* CaO<sub>2</sub> (space group Pna2<sub>1</sub>), (010) facet, 3.6 Å thick film: SCAN electron affinity (EA) 2.0 eV
* 4Hc-TaSe2 (space group P63mc), Cr substituting for Ta (site 1 of 2), 1 in 12: rVV10 DOS near E<sub>F</sub> (about ±0.4 eV) 0.616 states/eV per atom, spin polarisation of the electronic states near the Fermi level -11.63 %, total magnetic moment per cell 2.074 Bohr magnetons, largest local magnetic moment (spin contribution) 2.059 Bohr magnetons
* In<sub>2</sub>Ga<sub>2</sub>Al<sub>3</sub>P<sub>7</sub> (space group R3m), neutral P-site vacancy (V<sub>P</sub>) (site 5 of 7), supercell size: 42 atoms: hybrid DFT (HSE06) computed largest E<sub>g</sub> near the Fermi energy 0.864 eV, computed highest occupied to lowest unoccupied eigenvalue gap 0.000 eV
* Ru4IrRh3Co2 (space group C2): DFT (PBEsol) mass per unit volume 13.20 g/cc, average nearest-neighbor distance 2.531 angstrom, cell length a 4.550 angstrom, cell length b 13.14 angstrom, lattice constant c 4.551 angstrom, interaxial angle β in the conventional cell 109.0 deg
* NbFeGe (space group Pnma), (010) facet, 9.5 Å thick film: r²SCAN+rVV10 work function φ 4.5 eV
* Tb<sub>2</sub>BiO<sub>2</sub> (space group I4/mmm), (101) facet, 3.7 Å thick film: DFT (PBEsol) work function φ 3.5 eV
* MnRhP (space group Pnma), (001) facet, 14.0 Å thick film: DFT (PBEsol) specific surface energy 1.9 J/m2
* MgPd<sub>7</sub>Sb<sub>2</sub>As<sub>2</sub> (space group C2/m), neutral Pd-site vacancy (V<sub>Pd</sub>) (12-fold site), vs. pure elements, 48 atoms/cell: DFT (PBEsol) formation energy 1.6 eV
* Mo2Cr (space group P-3m1), (0001) surface, 5.3 Å film: DFT (PBEsol) specific surface energy 3.2 J/m2
* Sr<sub>3</sub>SiO (space group Pnma), (100) facet, 7.1 Å thick film: r²SCAN+rVV10 electron affinity (EA) 1.8 eV
* Cd4SnS5 (space group I4/mmm), (110) surface, 10.9 Å film: hybrid DFT (HSE06) computed E<sub>g</sub> 0.7 eV
* CaYRh<sub>4</sub>Ge<sub>4</sub> (space group Cmmm), Co incorporated on the Rh sublattice (Co<sub>Rh</sub>), on 1 of 12 sublattice sites: DFT (r2SCAN) cell length a 5.820 angstrom, cell length b 5.820 angstrom, lattice constant c 10.31 angstrom, average bond length at the dopant site (4 nearest neighbors) 2.359 angstrom, change in cell volume per atom -0.837 %
* In<sub>2</sub>GaPSb<sub>2</sub> (space group I-4m2): r²SCAN+SOC (remark: doubtful: it includes the strain energy of another functional's geometry) formation energy from the elements -0.2 eV per atom
* petedunnite (CaZnSi2O6) (space group C2/c), B substituting for Si, 1 in 8: DFT (PBEsol) total magnetic moment per cell 1 Bohr magnetons, largest local magnetic moment (spin contribution) 0.338 Bohr magnetons
* Cs<sub>2</sub>NpBr<sub>6</sub> (space group Fm-3m), K incorporated on the Cs sublattice (K<sub>Cs</sub>), on 1 of 8 sublattice sites: hybrid DFT (HSE06) total magnetic moment per cell 12 Bohr magnetons, largest local magnetic moment (spin contribution) 3.106 Bohr magnetons
* Ag<sub>5</sub>Sn (space group C2/m): TPSS DOS near E<sub>F</sub> (about ±0.4 eV) 0.267 states/eV per atom